Calculated properties

Task: estimate the AM05 result for CsKAuBi (#40).
Answer: energy of mixing ΔE_mix (reference states: Cs2AuBi and K2AuBi, both in space group Cmcm) 12.63 meV per atom